Calculated properties

Ni₅GeSe₂ [No. 139] was studied in r²SCAN+rVV10, where its net magnetic moment μ equals 0.00 μB/atom.
Within r2SCAN, LiGeNbO5 [Pnma] is found to have a principal component of the electric field gradient at the lithium site of -0.154 ×10²¹ V/m², a quadrupole asymmetry parameter for lithium of 0.44, a magnitude of C_Q(Li) of 0.149 MHz, a Li NQR frequency ν_NQR (highest line) of 0.077 MHz, a principal component of the electric field gradient at the germanium site of 2.63 ×10²¹ V/m² and a quadrupole asymmetry parameter for germanium of 0.09.
Within r2SCAN, Cu₂MgSn₃S₈ [No. 166] is found to have a C11 of 147 GPa, a C12 of 54.1 GPa, a C13 of 37.9 GPa, a C33 of 107 GPa, a C44 of 30.6 GPa and a C14 of 11.4 GPa.
C19H24Cl2N2O9 [P1] was studied in HSE06, where its calculated E_gap equals 3.76 eV.